Formula; Space group; System; Method; Density of states within about 0.4 eV of the Fermi level [states/eV per atom]
tetragonal Ga3IrCa; I4mm; neutral Ca-on-Ga antisite defect (Ca_Ga) (8-fold site), 25 atoms/cell; PBEsol; 0.469